Simulation summary

Formula	Symmetry	observed	Method	Result
ZnMoO4	P2/c	ZnMoO4 (P-1): density 4.34 g/cm³	r2SCAN+U+rVV10	ρ_calc 5.79 g/cm^3; energy above the convex hull of competing phases -64 meV atom⁻¹
Mg3Pt5	Cmmm	-	r2SCAN meta-GGA	ρ_calc 14.19 g/cm^3; energy above the convex hull of competing phases 1 meV atom⁻¹; cohesion energy 4.96 eV/atom; D(EF) 0.49 per eV per atom
La3Pd4Ga4	Immm	-	r2SCAN meta-GGA	ρ_calc 7.86 g/cm^3; energy above the convex hull of competing phases 17 meV atom⁻¹; cohesion energy 4.46 eV/atom; D(EF) 0.69 per eV per atom
beta-tin germanium	-	Ge (Fd-3m): density 5.323 g/cm³ (at STP); Ge (diamond, Fd-3m): cohesive energy 3.88 eV per atom (0 K)	r2SCAN+rVV10	ρ_calc 6.54 g/cm^3; cohesion energy 3.74 eV/atom; D(EF) 0.35 per eV per atom